First-principles data

Compound & Symmetry & Case & Method & Remark & Result \\
\hline
Al$_{6}$RhIr$_{5}$ & Cmmm, #65 & neutral $\mathrm{N_{i}}$ center, simulation box of 36 atoms & HSE06 hybrid DFT & - & density of states within about 0.4 eV of the Fermi energy 0.151 states/eV per atom \\
Mn5FeGe3 & P63/mcm & neutral Ge vacancy, 36-atom cell & DFT (PBEsol) & - & density of states within about 0.4 eV of the Fermi energy 0.927 states/eV per atom; spin polarization around the Fermi energy 3.43 %; net spin magnetisation per cell 45.29 Bohr magnetons; largest local magnetic moment (spin contribution) 2.325 Bohr magnetons \\
Zn$_{2}$Ag$_{2}$TeO$_{6}$ & C2/m, #12 & - & mBEEF & doubtful: it includes the strain energy of another functional's geometry & heat of formation -1.12 eV atom⁻¹ \\
Cu$_{2}$UBa$_{2}$S$_{5}$ & C2/m, #12 & neutral $\mathrm{V_{Cu}}$ center, simulation box of 30 atoms & r2SCAN meta-GGA & - & net spin magnetisation per cell 5.002 Bohr magnetons; largest local magnetic moment (spin contribution) 1.905 Bohr magnetons \\
InPdCa$_{2}$ & P4/mmm, #123 & - & DFT (PBEsol) & - & density of states within about 0.4 eV of the Fermi energy 0.528 states/eV per atom \\
GaZnMg & C2/m, #12 & (010) face, 8.5 Å thick film & DFT (PBEsol) & - & workfunction 4.35 eV \\
InGa2Al3P6 & C2 & - & DFT (PBEsol) & - & effective mass of electrons 0.40 m_e \\
NbCo2Cu & Fm-3m & Ni substituting for Cu, 1 in 8 & HSE06 hybrid DFT & - & density of states within about 0.4 eV of the Fermi energy 0.233 states/eV per atom \\
SrZrSb2O8 & Cmmm & - & r2SCAN meta-GGA & - & Debye temperature from elastic constants 515.1 K \\
Ga$_{4}$P$_{3}$Sb & R3m, #160 & neutral $\mathrm{Ga_{P}}$ center (site 2 of 3), 32 atoms per supercell, pure elements as reference & DFT (PBEsol) & doubtful & defect formation energy 1.83 eV \\
Pb$_{2}$CaTe$_{3}$ & - & thin (010)-oriented layer, ≈10-Å-thick layer & HISS & - & electron affinity χ 3.26 eV \\
NaTl2CrCl6 & P-3m1 & - & DFT (PBEsol) & - & largest local magnetic moment (spin contribution) 2.720 Bohr magnetons \\
MoTi$_{2}$Ba$_{3}$O$_{9}$ & P$\bar{3}$m1, #164 & - & HSE12s & - & density of states within about 0.4 eV of the Fermi energy 0.267 states/eV per atom \\
SnCu$_{2}$MgSe$_{4}$ & I$\bar{4}$2m, #121 & neutral $\mathrm{V_{Sn}}$ center, simulation box of 32 atoms & r2SCAN meta-GGA & doubtful: the moment doesn't fit the electron count, so bands are partly filled on this k-mesh & net spin magnetisation per cell 2.587 Bohr magnetons; largest local magnetic moment (spin contribution) 0.172 Bohr magnetons \\
TaLaNaKO$_{5}$ & P4/nmm, #129 & $\mathrm{Ti_{Ta}}$ center, 1/4 substitution & DFT (PBEsol) & - & calculated largest E$_{g}$ near the Fermi energy 3.569 eV; calculated energy separation between the highest filled and lowest empty states 0.000 eV \\
CoAuNa$_{2}$O$_{4}$ & Amm2, #38 & - & MACE-MPA-0 (machine-learned potential) & not the ground state; without LO-TO splitting & top zone-centre optical mode 590 1/cm \\
Zn$_{2}$MgSrGe$_{2}$ & - & thin (11$\bar{2}$0)-oriented layer, film thickness ~9 Å, plane indexed on the ordered lattice & DFT-LDA & - & density of states within about 0.2 eV of the Fermi energy 0.171 states/eV per atom \\
In$_{3}$Sc$_{2}$YN$_{6}$ & P4mm, #99 & neutral $\mathrm{V_{Sc}}$ center (site 1 of 2), simulation box of 48 atoms & r²SCAN0 & - & net spin magnetisation per cell 3 Bohr magnetons; largest local magnetic moment (spin contribution) 0.746 Bohr magnetons \\
SrMgAg & - & (100) film, about 8 Å thick (on the ordered crystal's own axes), with Pt for the outermost Ag & MGGAC & doubtful & density of states within about 0.2 eV of the Fermi energy 0.621 states/eV per atom \\
SrNb$_{2}$O$_{6}$ (strontium metaniobate) & C2/m, #12 & $\mathrm{N_{O}}$ center (site 1 of 3), 1/18 substitution & r2SCAN meta-GGA & - & net spin magnetisation per cell 1 Bohr magnetons; largest local magnetic moment (spin contribution) 0.532 Bohr magnetons \\
In$_{4}$ScN$_{5}$ & Cm, #8 & neutral $\mathrm{N_{i}}$ center, simulation box of 30 atoms & DD-r²SCANH & - & calculated energy separation between the highest filled and lowest empty states 0.881 eV; net spin magnetisation per cell 1 Bohr magnetons; largest local magnetic moment (spin contribution) 0.327 Bohr magnetons \\
ScZrZn2 & Cmcm & (010) surface, 4.7 Å film & HSE06 hybrid DFT & doubtful: it includes the strain energy of another functional's geometry & surface energy per unit area 1.47 J m-2 \\
MnFeVGeN & Fmmm, #69 & - & r2SCAN meta-GGA & - & density of states within about 0.4 eV of the Fermi energy 0.608 states/eV per atom; spin polarization around the Fermi energy -32.55 %; largest local magnetic moment (spin contribution) 3.074 Bohr magnetons \\
AuHfN & Pmmn, #59 & (010) face, 10.1 Å thick film & MVS & doubtful & density of states within about 0.2 eV of the Fermi energy 0.282 states/eV per atom \\
In$_{3}$PdSc$_{4}$ & P4/mmm, #123 & (110) face, 9.3 Å thick film & HSEsol & - & calculated electronic band gap 0.00 eV \\
SrTeH2F4 & P-1 & - & TASK & doubtful & harmonic average of the effective mass of holes over crystal directions 0.690 m_e \\
Al$_{5}$W & P6$_{3}$22, #182 & $\mathrm{Ge_{Al}}$ center (site 1 of 3), 1/40 substitution & r²SCAN+SOC & - & density of states within about 0.4 eV of the Fermi energy 0.193 states/eV per atom \\
Cd$_{2}$UO$_{5}$ & C2/c, #15 & neutral $\mathrm{U_{i}}$ center, simulation box of 32 atoms & HSE06 hybrid DFT & - & calculated energy separation between the highest filled and lowest empty states 1.142 eV; net spin magnetisation per cell 6 Bohr magnetons; largest local magnetic moment (spin contribution) 1.768 Bohr magnetons \\
InTa$_{4}$C$_{2}$As & P$\bar{6}$m2, #187 & neutral $\mathrm{V_{As}}$ center, simulation box of 32 atoms & r²SCAN-L & - & density of states within about 0.4 eV of the Fermi energy 0.406 states/eV per atom \\
Zr$_{2}$Cu$_{4}$TeS$_{5}$ & Cm, #8 & - & PET-OMAD-S (machine-learned potential) & - & VRH shear modulus G 23.18 GPa; Young's modulus E in the Hill approximation 61.64 GPa; max. Γ phonon freq. (computed cell) 386.8 1/cm; isotropic Poisson ratio (VRH) 0.329; polycrystalline longitudinal sound velocity 4.193 km/s; polycrystalline shear wave velocity 2.115 km/s \\
Cu$_{8}$Sb & I4/mmm, #139 & (110) face, 11.0 Å thick film & HSE06 hybrid DFT & - & workfunction 4.36 eV \\
Zr$_{4}$CN & I4$_{1}$md, #109 & (110) face, 5.4 Å thick film & optB88-vdW & - & density of states within about 0.2 eV of the Fermi energy 0.911 states/eV per atom \\